Computed values

r2SCAN+rVV10 run on (2×1) Si0.5Ge0.5(100) with one chlorine atom chemisorbed on each atom of the surface dimers, etch step (*Si)SiCl3 → *SiCl + SiCl2(g) (SiCl2 leaving; once the site has reacted with 2 HCl), at the Si that starts bonded to Cl at 2.04, Cl at 2.04, Cl at 2.04 and Si at 2.38 Å, whose 2.04 Å bond breaks, whose 2.38 Å bond breaks, 1.22 nm² cell (remark: includes the strain of a crowded layer; its k-points omit Γ, so the gap may be too wide; one random arrangement of the alloy) finished: vacuum-aligned HOMO level of the starting slab = -6.26 eV, E_LUMO (slab, before reaction, vs. vacuum) = -4.59 eV
r2SCAN+rVV10 run on Si(110) with a single fluorine atom chemisorbed on each first-layer silicon atom, etch step (*Si)(*SiF)SiF2 + H2O(g) → (*Si)SiF2(OH) + *SiHF (H2O breaking the Si-Si chain bond; once the site has reacted with 1 F2), 1.25 nm² cell (remark: its k-points omit Γ, so the gap may be too wide) finished: vacuum-aligned HOMO level of the starting slab = -7.08 eV, E_LUMO (slab, before reaction, vs. vacuum) = -5.07 eV
r2SCAN+rVV10 run on NH2/NH-terminated a-Si3N4 (4.3 NH2 nm⁻², 4.3 NH nm⁻²), etch step (*N)2(*NH)SiF + HF(g) + H2O(g) → (*N)2SiF2 + *NH2 + H2O(g) (HF breaking the Si-N back bond (to *NH), with H2O as the proton's relay), at the Si that starts bonded to F at 1.61, N at 1.70, N at 1.78 and N at 1.82 Å, whose 1.70 Å bond breaks, 1.16 nm² cell (remark: one patch of a glass that a learned potential made; one site of one small amorphous model; the surface is metastable, as it has a lower form) finished: vacuum-aligned HOMO level of the starting slab = -4.74 eV, E_LUMO (slab, before reaction, vs. vacuum) = -0.89 eV
r2SCAN+rVV10 run on clean Si(001)-2×1, strained by +3.0% in its plane, neutral C atom on Si's site, 2.51 nm² cell (remark: a bare dimer is flat rather than buckled in some state; its k-points omit Γ, so the gap may be too wide; on this stretched face a flat dimer may be lower) finished: highest occupied level of the slab (with C in the third atomic layer (between the dimer rows), relative to vacuum) = -5.04 eV, lowest unoccupied level of the slab (with C in the third atomic layer (between the dimer rows), relative to vacuum) = -4.71 eV, highest occupied level of the slab (with C in the third atomic layer (under a dimer row), relative to vacuum) = -5.06 eV, lowest unoccupied level of the slab (with C in the third atomic layer (under a dimer row), relative to vacuum) = -4.79 eV
r2SCAN+rVV10 run on (101) face of α-cristobalite (SiO2) bearing 4.9 single silanols (≡Si–OH) per square nanometre, reaction O-H* + Ti(OMe)4 → O-Ti(OMe)3* + MeOH (first ligand exchange), 1.63 nm² cell finished: vacuum-referenced highest occupied level of the unreacted slab = -8.31 eV, pre-reaction slab LUMO (vs. vacuum) = -1.60 eV, out-of-plane dipole moment change per cell from the starting surface to the transition state (outward positive) = 0.27 e Å
r2SCAN+rVV10 run on H-terminated Ge(100)-(2×1) (one H per dimer atom), etch step (*Ge)GeI3 → *GeI + GeI2(g) (GeI2 leaving; once the site has reacted with 2 HI), 1.28 nm² cell (remark: its k-points omit Γ, so the gap may be too wide) finished: vacuum-aligned HOMO level of the starting slab = -5.44 eV, E_LUMO (slab, before reaction, vs. vacuum) = -4.32 eV
r2SCAN+rVV10 run on α-Al2O3 (1-102) surface without adsorbates, etch step Cl2(g) → Cl (on 1 Al) + Cl (on 1 O) (Cl2 breaking its Cl-Cl bond), 1.22 nm² cell finished: vacuum-aligned HOMO level of the starting slab = -6.57 eV, E_LUMO (slab, before reaction, vs. vacuum) = -1.81 eV, change in surface-normal dipole per cell at the TS vs. the pre-reaction surface (outward positive) = -0.23 e Å
r2SCAN+rVV10 run on hydroxylated monoclinic HfO2(-111), with 2.3 terminal OH and 2.3 bridging OH per nm², reaction O-H* + TiI4 → O-TiI3* + HI (first ligand exchange), 1.31 nm² cell finished: vacuum-referenced highest occupied level of the unreacted slab = -7.02 eV, pre-reaction slab LUMO (vs. vacuum) = -2.18 eV, energy of the slab's highest occupied state with respect to vacuum after reaction and desorption of any gaseous byproduct = -6.33 eV, slab LUMO energy relative to vacuum after the reaction step (any gaseous product removed) = -4.81 eV
r2SCAN+rVV10 run on wurtzite-structure ZnO(0001), hydroxylated, with a bridging OH density of 5.6 nm⁻², reaction O-H* + O-ZnMe* → (O)2Zn* + CH4 (later ligand exchange; following O-H* + ZnMe2 → O-ZnMe* + CH4; the grafted Zn is bonded to one O and one OH of the surface), 1.08 nm² cell (remark: the polar slab has an unscreened field) finished: vacuum-referenced highest occupied level of the unreacted slab = -5.14 eV, pre-reaction slab LUMO (vs. vacuum) = -3.60 eV, out-of-plane dipole moment change per cell from the starting surface to the transition state (outward positive) = 0.18 e Å
r2SCAN+rVV10 run on bare bixbyite Y2O3(111), etch step *YF + HF(g) → *YF-F + H (on 1 O) (HF splitting its H-F bond; once the site has reacted with 1 HF), 1.94 nm² cell finished: vacuum-aligned HOMO level of the starting slab = -5.57 eV, E_LUMO (slab, before reaction, vs. vacuum) = -2.07 eV, shift in the cell's outward dipole moment in the adsorbed-product state, referenced to the surface before the step = -0.39 e Å
r2SCAN+rVV10 run on amorphous Si2N2O with 1.7 NH2, 3.4 OH and 3.4 NH per nm², etch step (*N)(*O)2Si(NH2) + HF(g) → (*N)(*O)2SiF + NH3(g) (HF replacing NH2, with a neighbouring group of the surface as the proton's relay), at the Si that starts bonded to O at 1.63, O at 1.64, N at 1.71 and N at 1.72 Å, whose 1.71 Å bond breaks, 1.18 nm² cell (remark: its edge-sharing tetrahedra may be unusually reactive; one patch of a glass that a learned potential made; one site of one small amorphous model; the surface is metastable, as it has a lower form) finished: E_HOMO − E_vac of the slab (after the step, any gaseous product desorbed) = -5.71 eV, lowest unoccupied energy level of the slab relative to vacuum after the reaction step and removal of any gaseous product = -1.22 eV, Δμ per cell along the outward normal (final minus initial surface, any gaseous product removed) = -0.08 e Å